Calculated properties

At the r2SCAN with spin–orbit coupling level, p-type carriers in Zr<sub>2</sub>NiP<sub>2</sub> in P6<sub>3</sub>/mmc (remark: The undoped crystal's own electrons and holes change the coefficient by 10 μV/K or more up to 10²¹ per cm³ at 300 K, up to 10²¹ at 600 K and up to 10²¹ at 900 K, and the second set's often at heavier doping and lower temperature too. Those values, of which some even have their sign reversed, hang on the overlap, and on giving electrons and holes the same relaxation time. r2SCAN can close a real gap. HSE06 gives these bands no gap) shows a 300 K Seebeck coefficient when doped to 1e+21 carriers per cubic centimeter of 2 μV K⁻¹. At the DFT (r2SCAN) level, Mn<sub>3</sub>Ir in P4/mmm shows an EFG tensor eigenvalue V<sub>zz</sub> for Ir of -3.37 ×10²¹ V/m², an electric field gradient asymmetry η at the iridium nucleus of 0.00, a magnitude of C<sub>Q</sub>(Ir) of 66.4 MHz and an Ir NQR frequency ν<sub>NQR</sub> (highest line) of 33.2 MHz. At the r2SCAN+rVV10 level, recoil-free γ-ray resonance absorption by gold-197 in Ba<sub>2</sub>AuNpS<sub>5</sub> in Cmc2<sub>1</sub> shows an electric field gradient asymmetry η at the gold nucleus of 0.91. At the r2SCAN with HSE06 band edges level, La<sub>Ba</sub> in barium zincate (BaZnO<sub>2</sub>) in P3<sub>1</sub>21 (defect formation energy minimized over growth conditions) (remark: further charges may be stable) shows a defect formation energy at mid-gap of -0.18 eV. At the GW (G0W0@r2SCAN) level, Ba<sub>2</sub>Cu<sub>3</sub>VS<sub>6</sub> in C2/c shows a theoretical band gap E<sub>g</sub> of 1.4 eV. According to DFT (r2SCAN), SrIrVO6 in C2 has an EFG tensor eigenvalue V<sub>zz</sub> for Ir of 6.54 ×10²¹ V/m², an electric field gradient asymmetry η at the iridium nucleus of 0.60, a magnitude of C<sub>Q</sub>(Ir) of 129 MHz and an Ir NQR frequency ν<sub>NQR</sub> (highest line) of 68.2 MHz. At the r2SCAN with HSE06 band edges level, a vanadium atom occupying a Te lattice site in potassium tellurite (K<sub>2</sub>TeO<sub>3</sub>) in P-3 (defect formation energy minimized over growth conditions) shows a defect formation energy at mid-gap of 0.91 eV. According to r2SCAN+rVV10, K<sub>2</sub>HgIn<sub>2</sub>I<sub>6</sub> in P-1 has a magnitude of C<sub>Q</sub>(Hg) of 696 MHz and a Hg NQR frequency ν<sub>NQR</sub> (highest line) of 356 MHz. According to DFT (r2SCAN), SrYNi<sub>2</sub>P<sub>2</sub> in P-3m1 has a first (lowest) plasmon energy of 14.94 eV and a width of the energy range where the principal components of Re ε differ in sign of 0.15 eV. At the DFT (r2SCAN) level, recoil-free γ-ray resonance absorption by gold-197 in Pd<sub>4</sub>AuBi in C2/m shows a Mössbauer quadrupole splitting of gold of 1.92 mm/s, an EFG tensor eigenvalue V<sub>zz</sub> for Au of 17.9 ×10²¹ V/m² and an electric field gradient asymmetry η at the gold nucleus of 0.20. According to DFT (r2SCAN), recoil-free γ-ray resonance absorption by iridium-193 in YIrGa<sub>6</sub> in P4/mmm has a Mössbauer quadrupole splitting of iridium of 0.83 mm/s, an EFG tensor eigenvalue V<sub>zz</sub> for Ir of 5.38 ×10²¹ V/m² and an electric field gradient asymmetry η at the iridium nucleus of 0.00. At the HSE06 with spin–orbit coupling level, holes in Ba2Sc2O5 in P4/mmm shows a max. power factor/τ (T = 300 K) of 8.7 ×10¹⁰ W/(m K² s), a max. power factor/τ (T = 600 K) of 26 ×10¹⁰ W/(m K² s) and a max. power factor/τ (T = 900 K) of 43 ×10¹⁰ W/(m K² s). At the r2SCAN with spin–orbit coupling level, Ge<sub>3</sub>As<sub>2</sub>P in C2/m (remark: The undoped crystal's own electrons and holes change the coefficient by 10 μV/K or more up to 10¹⁸ per cm³ at 600 K and up to 10¹⁹ at 900 K, and the second set's often at heavier doping and lower temperature too. Those values hang on the gap, and on giving electrons and holes the same relaxation time. r2SCAN usually makes a gap too narrow. HSE06 gives these bands a gap of 0.98 eV) shows a thermoelectric power of the undoped crystal along its lowest-resistivity direction at room temperature of 809 μV K⁻¹ and an intrinsic S at room temperature along the principal axis with the second-largest σ of -444 μV K⁻¹. According to r2SCAN+rVV10 and r2SCAN, GaS2 in P-1 has a polaron mass for holes of 4.2 m₀. According to DFT (r2SCAN), recoil-free γ-ray resonance absorption by gold-197 in Mg<sub>4</sub>PdPt<sub>2</sub>Au in R-3m has a Mössbauer quadrupole splitting of gold of 0.11 mm/s, an EFG tensor eigenvalue V<sub>zz</sub> for Au of 1.03 ×10²¹ V/m² and an electric field gradient asymmetry η at the gold nucleus of 0.00. According to DFT (r2SCAN), recoil-free γ-ray resonance absorption by iridium-193 in 6H-perovskite Ba<sub>3</sub>LaIr<sub>2</sub>O<sub>9</sub> has a Mössbauer quadrupole splitting of iridium of 4.82 mm/s, an EFG tensor eigenvalue V<sub>zz</sub> for Ir of 31.2 ×10²¹ V/m² and an electric field gradient asymmetry η at the iridium nucleus of 0.12. At the r2SCAN with spin–orbit coupling level, K2LiMnP2 in Ibam shows an orbital magnetic moment of manganese with spins along the b axis of 0.003 μB and a μ<sub>orb</sub> of Mn (spins ∥ c) of 0.005 μB. According to r2SCAN with spin–orbit coupling, Ti6FeCo in I4/mmm has a μ<sub>orb</sub> of Fe (spins ∥ c) of 0.020 μB and a Fe orbital moment for magnetization along the a axis of 0.022 μB. At the r2SCAN with HSE06's shift level, amorphous Sb5Se87Te8 (remark: a learned potential made the glass; this method failed a lab check: Tauc gap, between like materials) shows a theoretical optical band gap (Tauc) of 1.150 eV. According to r2SCAN with spin–orbit coupling, Fe2RhAl3 in P4/mmm has a Fe orbital moment for magnetization along the a axis of 0.055 μB and a μ<sub>orb</sub> of Fe (spins ∥ c) of 0.057 μB. According to r2SCAN with HSE06 band edges, Nb on Zr's site in wurtsalt ZnZrN2 in P3m1 (in equilibrium with the phases into which the crystal would decompose) (remark: further charges may be stable) has a defect formation energy ΔH<sub>D</sub>,q (q = +1, E<sub>F</sub> = E<sub>V</sub>) of -1.18 eV, a defect formation energy ΔH<sub>D</sub>,q (q = 0, E<sub>F</sub> = E<sub>V</sub>) of 1.20 eV and a defect formation energy ΔH<sub>D</sub>,q (q = -1, E<sub>F</sub> = E<sub>V</sub>) of 3.89 eV. At the r2SCAN with spin–orbit coupling level, Co<sub>13</sub>Zn<sub>3</sub> in Amm2 shows a magnetocrystalline anisotropy K of 0.43 MJ/m³, a magnetic anisotropy energy (MAE) of 0.037 meV per magnetic atom, an anisotropy field of 0.68 T, a magnetic hardness parameter κ of 0.47 and a BH_max limit of 483 kJ/m³. At the r2SCAN+rVV10 level, K<sub>2</sub>OsCOBr<sub>5</sub> in Pnma shows a magnitude of C<sub>Q</sub>(Os) of 1259 MHz, an Os NQR frequency ν<sub>NQR</sub> (highest line) of 630 MHz, an EFG tensor eigenvalue V<sub>zz</sub> for C of -6.00 ×10²¹ V/m², an EFG tensor eigenvalue V<sub>zz</sub> for O of 0.45 ×10²¹ V/m² and an electric field gradient asymmetry η at the oxygen nucleus of 0.65. At the GW (G0W0@r2SCAN) level, SrMg<sub>2</sub>FeH<sub>8</sub> in P-3m1 shows a theoretical band gap E<sub>g</sub> of 3.4 eV. At the DFT (r2SCAN) level, NiRh<sub>4</sub>Cu in P4/mmm shows a Curie point of 365 K, a spin stiffness D of 322 meV Å² and an A<sub>ex</sub> of 4.7 pJ/m. At the DFT (r2SCAN) level, La<sub>2</sub>Ir<sub>3</sub>AuSn<sub>4</sub> in P-4m2 shows a magnitude of C<sub>Q</sub>(Au) of 85.0 MHz and an Au NQR frequency ν<sub>NQR</sub> (highest line) of 42.5 MHz. At the DFT (r2SCAN) level, recoil-free γ-ray resonance absorption by antimony-121 in Sc<sub>6</sub>MnSb<sub>2</sub> in P-62m shows a quadrupole coupling eQV_zz at the Sb site of -0.77 mm/s and an EFG tensor eigenvalue V<sub>zz</sub> for Sb of 1.77 ×10²¹ V/m². According to r2SCAN with HSE06 band edges, Nb on Ti's site in ilmenite-type ZnTiO3 in R-3 (in the growth that favours it most) has a defect formation energy ΔH<sub>D</sub>,q (q = +1, E<sub>F</sub> = E<sub>V</sub>) of -3.25 eV, a defect formation energy ΔH<sub>D</sub>,q (q = 0, E<sub>F</sub> = E<sub>V</sub>) of 0.88 eV and a defect formation energy ΔH<sub>D</sub>,q (q = -1, E<sub>F</sub> = E<sub>V</sub>) of 5.13 eV. At the r2SCAN with HSE06 band edges level, V<sub>O</sub> in Hf<sub>3</sub>O<sub>3</sub>N<sub>2</sub> in Cm (Wyck. 2a, frac. coords. 0.91 0 0.82) shows a (+1/0) charge transition level above the VBM of 2.59 eV and a (+1/0) charge transition level below the CBM of 1.96 eV. According to r2SCAN with HSE06 band edges, Mn on Ti's site in Bi12TiO20 in I23 (in the growth that favours it most) has a defect formation energy ΔH<sub>D</sub>,q (q = 0, E<sub>F</sub> = E<sub>V</sub>) of 0.62 eV. At the hybrid DFT (HSE06) level, Zn vacancy in LiNbO3-type ZnSnO3 in R3c (remark: further charges may be stable) shows a (+3/+2) charge transition level above the VBM of 0.48 eV, a (+2/+1) charge transition level above the VBM of 1.00 eV and a (+2/+1) charge transition level below the CBM of 2.14 eV. At the DD-RSH-CAM level, Sb<sub>Te</sub> in MgTe<sub>2</sub>O<sub>5</sub> in Pbcn (remark: further charges may be stable) shows a (0/-1) charge transition level above the VBM of 1.10 eV and a (0/-1) charge transition level below the CBM of 3.16 eV.